Simulation summary

HSE06 hybrid DFT run on Ag8In (I4/mmm), (001) surface, 6.2 Å film (remark: doubtful: it includes the strain energy of another functional's geometry) finished: surface energy γ = 0.83 J/m^2
optB88-vdW run on (11-20)-oriented LaPtPdIn surface (P-6m2, hexagonal), 4.6 Å slab (remark: doubtful: it includes the strain energy of another functional's geometry) finished: surface energy γ = 1.13 J/m^2